Calculated properties

Within PBEsol, SnPbCGe (R3m) (remark: doubtful: the cell and its end members may not have kept one structure) is found to have a ΔE_mix vs. R3m Pb2CGe and R3m Sn2CGe of -104.3 meV atom⁻¹.